Calculated properties

Task: estimate the PBE+D3(BJ) result for the (0001) surface of BaPb3 (R-3m) (5.7 Å film).
Answer: electronic density of states near the Fermi level (within about 0.2 eV) 0.443 states/eV per atom

Q: What does LDA give for the (111) surface of Ta (Im-3m) (22.0 Å film)?
A: The electronic density of states near the Fermi level (within about 0.2 eV) is 1.297 states/eV per atom.

Q: What does RPBE give for a slab model of the (010) surface of TiRe (thickness ≈ 9 Å, indexed as {110} in the underlying cubic cell, Nb substituted for the outermost Ti)?
A: The electronic density of states near the Fermi level (within about 0.2 eV) is 0.812 states/eV per atom.

Q: What does r²SCAN give for the (110) surface of Hf4ZrC5 (C2/m) (9.3 Å film)?
A: The electronic density of states near the Fermi level (within about 0.2 eV) is 0.199 states/eV per atom.